Calculated properties

DFT-r2SCAN run on K3PaV2O8 (space group C2/m, No. 12) finished: K 3p orbital occupancy per atom = 6.0, DOS-weighted average of E − E_VBM over occupied K 3p states = -14.59 eV, Pa 6d orbital occupancy per atom = 1.6, DOS-weighted average of E − E_VBM over occupied Pa 6d states = -5.75 eV, Pa 5f orbital occupancy per atom = 1.5, DOS-weighted average of E − E_VBM over occupied Pa 5f states = -4.55 eV
r²SCAN+U run on CuMn2(PO4)3 (space group P-1, No. 2) finished: Cu 3d orbital occupancy per atom = 9.2, DOS-weighted average of E − E_VBM over occupied Cu 3d states = -4.03 eV, Mn 3d orbital occupancy per atom = 4.8, DOS-weighted average of E − E_VBM over occupied Mn 3d states = -4.05 eV, P 3p orbital occupancy per atom = 1.0, DOS-weighted average of E − E_VBM over occupied P 3p states = -5.64 eV
DFT-r2SCAN run on ZrTi2V (space group P4/mmm, No. 123) finished: Zr 4d orbital occupancy per atom = 3.3, DOS-weighted average of E − E_F over occupied Zr 4d states = -1.36 eV, Ti 3d orbital occupancy per atom = 2.9, DOS-weighted average of E − E_F over occupied Ti 3d states = -1.35 eV, V 3d orbital occupancy per atom = 3.9, DOS-weighted average of E − E_F over occupied V 3d states = -1.72 eV
DFT-r2SCAN run on Na3RhPu3S8 (space group R-3m) finished: Rh 4d orbital occupancy per atom = 7.8, DOS-weighted average of E − E_F over occupied Rh 4d states = -2.68 eV, Pu 6d orbital occupancy per atom = 2.1, Pu 5f orbital occupancy per atom = 5.2, DOS-weighted average of E − E_F over occupied Pu 5f states = -1.29 eV, S 3p orbital occupancy per atom = 4.6
r²SCAN+U run on Cs7Cu6F19 (space group P2_1/c, No. 14) finished: Cs 5p orbital occupancy per atom = 6.0, DOS-weighted average of E − E_VBM over occupied Cs 5p states = -5.53 eV, Cu 3d orbital occupancy per atom = 9.1, DOS-weighted average of E − E_VBM over occupied Cu 3d states = -2.73 eV, F 2p orbital occupancy per atom = 5.8, DOS-weighted average of E − E_VBM over occupied F 2p states = -2.38 eV
DFT-r2SCAN run on BaRuIrSi2 (space group I-4m2, No. 119) finished: Ba 5p orbital occupancy per atom = 6.0, DOS-weighted average of E − E_F over occupied Ba 5p states = -13.25 eV, Ru 4d orbital occupancy per atom = 7.6, DOS-weighted average of E − E_F over occupied Ru 4d states = -2.42 eV, Ir 5d orbital occupancy per atom = 8.2, DOS-weighted average of E − E_F over occupied Ir 5d states = -3.27 eV
DFT-r2SCAN run on SmRh2Sn4 (space group Pnma, No. 62) finished: Sm 5d orbital occupancy per atom = 2.4, DOS-weighted average of E − E_F over occupied Sm 5d states = -2.88 eV, Rh 4d orbital occupancy per atom = 8.5, DOS-weighted average of E − E_F over occupied Rh 4d states = -2.80 eV, Sn 5s orbital occupancy per atom = 1.4, DOS-weighted average of E − E_F over occupied Sn 5s states = -7.90 eV
DFT-r2SCAN run on Sc12Co5Ga (space group Immm, No. 71) finished: Sc 3d orbital occupancy per atom = 1.9, DOS-weighted average of E − E_F over occupied Sc 3d states = -1.42 eV, Co 3d orbital occupancy per atom = 8.0, DOS-weighted average of E − E_F over occupied Co 3d states = -1.80 eV, Ga 4s orbital occupancy per atom = 1.3, DOS-weighted average of E − E_F over occupied Ga 4s states = -6.22 eV